When the Va_Al–C_Al pair in α-Al2O3 [R-3c] (0 charge state, S = 1, near-C1 symmetry) is calculated with DD-PBE0 on HSE06 geometries (remark: the ground state is unsure), the N↑ − N↓ summed over all Al atoms is -0.04 electrons, the N↑ − N↓ summed over all C atoms is 0.00 electrons and the N↑ − N↓ summed over all O atoms is 2.04 electrons.